Simulation summary

A Mg–Ta defect pair (Mg_{Hf}–Ta_{Hf}) in ordered Hf0.5Zr0.5O2 in Pc, monoclinic (polar orthorhombic phase, Hf and Zr in alternate (001) planes, charge 0, spin 1/2, about C1 symmetry, nucleus: Ta with 7 O at 1.87 to 2.26 Å, part of the defect, 3.76 Å from the atom with the most spin) was studied in PBEsol on HSE06 geometries (remark: transition-metal guests' couplings missed their lab check; the PAW potential made test molecules' isotropic parts too large; the isotropic part lacks core polarization), where its Fermi contact term of the ¹⁸¹Ta hyperfine coupling equals -6.11 MHz.